- Pt4 Rh4 Sb1 in I4/mmm, tetragonal: r2SCAN unscreened plasma energy of free electrons 5.71 eV, least unscreened plasma energy over polarisations 5.55 eV, plasmonic quality −ε1/ε2 at 633 nm 0.51, sunlight absorbed by an opaque piece 27 %, daylight through a 10 nm film 16 %, width of hyperbolic range 0.00 eV
- Ag1 Ca1 in Pnma, orthorhombic: r2SCAN unscreened plasma energy of free electrons 4.50 eV, least unscreened plasma energy over polarisations 3.81 eV, lowest plasmon 9.71 eV, plasmonic quality −ε1/ε2 at 633 nm 0.95, sunlight absorbed by an opaque piece 27 %, daylight through a 10 nm film 43 %